First-principles data

compound  theory  remark  result
reaction Rh(CH2CHCHCH2)(Cp)* + O* → Rh(Cp)* + CH2CHCHCH2O* on Rh(211)  harmonic transition-state theory on optB88-vdW//rev-vdW-DF2  the same calculation in rev-vdW-DF2 missed its lab check on barriers; the path may rise further; a much lower path may exist; only an estimate, as no saddle converged  lg(kf/s⁻¹) at 200 °C, site-normalised, unit coverages -6.1; lg(kf/s⁻¹) at 300 °C, site-normalised, unit coverages -2.9; lg(kf/s⁻¹) at 400 °C, site-normalised, unit coverages -0.6; 300 °C reverse rate constant per site at unit coverages, log10(k/s⁻¹) -6.5
the reaction SiCH3* → CH3* + Si* on Ru/Si-terminated CsCl-type RuSi(110)  harmonic transition-state theory on rev-vdW-DF2  this method missed its lab check on barriers  log10 of the forward rate coefficient in s⁻¹ at 200 °C -3.1; log10 of the forward rate coefficient in s⁻¹ at 300 °C -0.5; log10 of the forward rate coefficient in s⁻¹ at 400 °C 1.4; 300 °C reverse rate constant per site at unit coverages, log10(k/s⁻¹) 8.1